Simulation summary

Crystal & System & Theory & Remark & Result \\
\hline
a Ge dangling bond (backed by two Ge and one Si) near the interface of SiO2 on relaxed Si0.25Ge0.75(001) & 0.5 Å into the Si0.25Ge0.75 from interface 2, total charge 0, reaction: Ge-H + H2O → Ge-OH + H2 & RPBE & one path at one site in one model; not checked against measurements & initial-state energy E$_{IS}$ referenced to the isolated neutral passivated dangling bond and H$_{2}$O(g) 0.31 eV; E$_{TS}$ − [E(neutral passivated site) + E(H$_{2}$O, gas)] 2.30 eV \\
•Si≡Si3 defect near the HfO$_{2}$/Si(001) interface & 0.7 Å into the Si from interface 2, the lower (001) face of Si against HfO2, total charge 0, reaction: Si-H + H2O → Si-OH + H2 & HSE06 hybrid DFT & one path at one site in one model; an end point may not be fully relaxed; not checked against measurements & initial-state energy E$_{IS}$ referenced to the isolated neutral passivated dangling bond and H$_{2}$O(g) -0.46 eV \\
AsGaIn≡As• centre near the interface of Al$_{2}$O$_{3}$ on As-terminated In$_{0.5}$Ga$_{0.5}$As(001) & 1.4 Å into the In0.5Ga0.5As from interface 2, the lower As-terminated (001) face of In0.5Ga0.5As against Al2O3, total charge 0, reaction: among the atoms of As-Cl + H2O, a step that breaks As-Cl, Al-O, Al-O and O-H and forms As-O, O-H, O-Al, Al-Cl and Al-O & RPBE & one path at one site in one model; an end point may not be fully relaxed; the path dips below its start; not checked against measurements & initial-state energy E$_{IS}$ referenced to the isolated neutral passivated dangling bond and H$_{2}$O(g) 0.06 eV \\
unsaturated bond on a Si atom bonded to three O atoms, close to the interface of SiO$_{2}$ on Si$_{0.75}$Ge$_{0.25}$(110) strained to match Si & 4.3 Å into the amorphous SiO2 from interface 2, total charge 0, reaction: Si-Cl + H2O → Si-OH + HCl & RPBE & one path at one site in one model; an end point may not be fully relaxed; not checked against measurements & initial-state energy E$_{IS}$ referenced to the isolated neutral passivated dangling bond and H$_{2}$O(g) 0.48 eV; E$_{TS}$ − [E(neutral passivated site) + E(H$_{2}$O, gas)] 1.69 eV; energy of the final state with respect to the neutral passivated site alone and a free H$_{2}$O molecule 1.23 eV \\
threefold-coordinated Si atom bonded to two Si and one O, close to the SiO$_{2}$/Si(001) interface & 1.2 Å into the Si from interface 1, total charge 0, reaction: Si-Cl + H2O → Si-OH + HCl & HISS & one path at one site in one model; an end point may not be fully relaxed; not checked against measurements & initial-state energy E$_{IS}$ referenced to the isolated neutral passivated dangling bond and H$_{2}$O(g) -0.36 eV; E$_{TS}$ − [E(neutral passivated site) + E(H$_{2}$O, gas)] 0.86 eV; energy of the final state with respect to the neutral passivated site alone and a free H$_{2}$O molecule 0.77 eV \\